Calculated properties

the gas-phase dissociative electron attachment e⁻ + PH2(OH) → PH2⁻ + OH; B2GP-PLYP-D3(BJ)//ωB97X-D3(BJ) (remark: not checked against measurements); 0 K thermochemical limit for the reaction: 2.60 eV
addition MoO<sub>2</sub>Cl<sub>2</sub>(g) + BCl<sub>3</sub>(g) → MoO(BCl<sub>2</sub>O)Cl<sub>3</sub>(g); PW6B95-D3(BJ)//ωB97X-D3(BJ) (remark: not checked against measurements; part of the path wasn't followed, so the barrier may be higher); Δ‡H at 298 K referenced to the separated reactants (singlet reaction path): -2.1 kJ mol⁻¹
(101) surface of α-cristobalite SiO<sub>2</sub> with 4.9 fluorine atoms per square nanometer, etch step (*O)3SiF + CF4(g) → (*O)2SiF2 + *OCF3 (CF4 breaking the Si-O back bond), lateral cell size: 1.63 nm²; r2SCAN+rVV10; change in outward dipole moment per cell from the initial surface to the adsorbed products: -0.04 e Å
an isolated pair of neutral W and Bi atoms, lowest electronic state found, head-on collision, by centre-of-mass energy; scalar-relativistic PBE0 (remark: not checked against measurements; lacks spin-orbit coupling, which matters here); turning-point distance for a collision energy of 1 eV: 2.079 Å; turning-point distance for a collision energy of 3 eV: 1.994 Å; turning-point distance for a collision energy of 10 eV: 1.823 Å; turning-point distance for a collision energy of 30 eV: 1.597 Å; turning-point distance for a collision energy of 100 eV: 1.304 Å
Mo(NMe2)4 adsorbed on amorphous Si3N4 with 4.3 NH2 and 4.3 NH per nm², associative (non-dissociative) adsorption at 0.86 nm⁻²; r2SCAN+rVV10 (remark: partly dissociated, with a bond stretched by over 18%; one small patch, and a learned potential made the glass; the surface is metastable, as it has a lower form; a bond of the surface opens); deformation energy of the surface: 2.72 eV; adsorbate deformation energy: 1.76 eV; adsorbate-slab interaction energy, excluding deformation energies: -5.75 eV; ΔE<sub>c</sub>,nl on adsorption (nonlocal dispersion term): -0.84 eV
gas-phase dissociative electron attachment e⁻ + Hf(OiPr)4 → Hf(OiPr)3 + OiPr⁻; ωB97M-V//ωB97X-D3(BJ) (remark: not checked against measurements); 0 K thermochemical limit for the reaction: 3.49 eV
Al(CH<sub>3</sub>)<sub>2</sub>F(a) → Al(CH<sub>3</sub>)F(a) + CH<sub>3</sub>(a) at the Al-terminated Al<sub>3</sub>Ti(110) surface; harmonic transition-state theory on r2SCAN+rVV10//rev-vdW-DF2 (remark: the same calculation in rev-vdW-DF2 missed its lab check on barriers); log10 of the forward rate constant in s⁻¹ at 200 °C: 11.8; log10 of the forward rate constant in s⁻¹ at 300 °C: 11.8; log10 of the forward rate constant in s⁻¹ at 400 °C: 11.9; log10(k<sub>rev</sub>/s⁻¹) at 300 °C, per site at unit coverages: 11.7; log10 of the probability of reaction per surface impingement from the gas at 300 °C: 0.0
Sn on W's site beside a vacancy of Se in free-standing monolayer 2H-WSe2; r2SCAN+rVV10 + spin-orbit coupling (remark: such values missed their lab check); double acceptor level (-1/-2) above E<sub>v</sub>: 1.53 eV; double acceptor level (-1/-2) below E<sub>c</sub>: -0.12 eV; position of the -1/-2 defect transition level relative to E<sub>vac</sub>: -3.56 eV
diamond cubic elemental silicon, substitutional Zn atom (ZnSi), net spin moment: 2 μB for charge 0, 1 μB for charge -1; r²SCAN (remark: the spin is unsure); offset ΔQ of the potential energy curve minima for charge states 0 and -1: 0.91 amu^½ Å; largest atom displacement on changing charge state, 0/-1: 0.05 Å
aqueous conversion of [TiO(H3SiO4)(OH)2]⁻ (tetrahedral, singlet, ligand bound by 1 O, protonated at O ×3) to [Ti(H3SiO4)(OH)4(H2O)]⁻ (octahedral, singlet, ligand bound by 1 O, protonated at O ×3), balanced by liquid water; ligand, in any protonation state: silicate; LC-ωPBE-D3(BJ)/SMD//B3LYP-D4 with no outer waters (remark: not checked against measurements); Gibbs energy change under standard-state conditions at 25 °C: 39.1 kJ mol⁻¹
organosilicate glass (SiCOH) with CH3/Si = 1 (Si<sub>22</sub>C<sub>22</sub>O<sub>33</sub>H<sub>66</sub> model), one N2 molecule, saddle-point configuration at one amorphous cell's bottleneck, nearest atom 1.95 Å from the bottleneck center in the gas-free matrix, minimum penetrant–matrix distance N–H 2.54 Å; r2SCAN+rVV10 (remark: the glass is a bond-switching model; the top is approximate, as no saddle converged); ω<sub>harm</sub> of the guest (highest mode, fixed host): 2500 cm⁻¹; harmonic vibrational frequency of the guest's 2nd highest mode with the glass atoms frozen: 150 cm⁻¹; guest harm. vib. freq. (3rd highest, glass fixed): 130 cm⁻¹; harmonic vibrational frequency of the guest's 4th highest mode with the glass atoms frozen: 90 cm⁻¹; harmonic vibrational frequency of the guest's 5th highest mode with the glass atoms frozen: 60 cm⁻¹
gas-phase dissociative ionization e⁻ + GaCl2(SMe) → GaCl(SMe)⁺ + Cl + 2 e⁻; ωB97M-V//ωB97X-D3(BJ) (remark: not checked against measurements); 0 K thermochemical limit for the reaction: 11.59 eV